According to r²SCAN with independent particles and HSE06's gap, ScCu3Se3 in R-3 (gap: HSE06, wavelength: 589, thickness: 500) has a spread of the onset of absorption between polarisations of 0.13 eV, an absorption coefficient at 589 nm of 9.85 per μm, a limiting solar efficiency of a film 500 nm thick of 20.3 % and an electronic permittivity by independent particles of 9.96.
According to HSE06 with spin-orbit coupling where it matters, over all directions, VLi4O4F in Cc has a mean electron mass of 10.36 m_e.
According to r²SCAN's bands fitted to HSE06's (with spin-orbit coupling), BeAg2GeO4 in I-4 has a band gap of the bands used, in HSE06 with spin-orbit coupling of 2.14 eV.
At the r²SCAN level, Ti4ScN5 in Immm shows a resistivity at 300 K of a square wire 8 nm wide in r2SCAN, with any correction for spin-orbit coupling of 26.1 μΩ cm, a Drude lifetime of the electrons at 300 K in r2SCAN, with any correction for spin-orbit coupling of 5.6 fs, a phonon-limited resistivity at 77 K by Ziman's formula in r2SCAN, with any correction for spin-orbit coupling of 1.93 μΩ cm, a plasma energy in r2SCAN, with any correction for spin-orbit coupling of 6.08 eV, a rise of the phonon-limited resistivity with temperature at 300 K in r2SCAN, with any correction for spin-orbit coupling of 0.435 % per K and a ratio of the highest to the lowest resistivity by direction of 1.34.